Computed values

When Al<sub>3</sub>P<sub>2</sub>As [P3m1] is calculated with SevenNet-l3i5 (machine-learned potential), the B<sub>0</sub> is 81 GPa.